Computed values

Within HSE06 ΔSCF, a Si atom (bonded to 4 O at 1.57 to 1.85 Å; 0.0 Å from the defect's centre; 3.4 Å into the amorphous SiO2 from the interface) at a Si dangling bond (backed by three O) (charge +1; 3.4 Å into the amorphous SiO2 from the interface) in a stack of SiO2 on Si(001) (remark: atoms' shifts narrowly missed their lab check; one small model of the interface; the frozen core made Si's shifts 12% too large in test molecules; includes this model's interface dipole) is found to have a core-level Si 2p binding-energy shift (relative to the mean line inside the Si without the defect) of 5.77 eV.

A Si atom (bonded to 3 O at 1.61 to 1.64 Å and 1 C at 1.87 Å; 3.8 Å from the defect's centre; 1.2 Å into the amorphous SiO2 from the interface at the C face (000-1) of 4H-SiC) at interstitial H (charge +1; at the interface at the C face (000-1) of 4H-SiC) in a stack of SiO2 on the (0001) and (000-1) surfaces of 4H-SiC was studied in HSE06 ΔSCF (remark: atoms' shifts narrowly missed their lab check; one small model of the interface; the frozen core made Si's shifts 12% too large in test molecules; includes this model's interface dipole), where its core-level Si 2p binding-energy shift (relative to the mean line inside the 4H-SiC without the defect) equals 2.42 eV.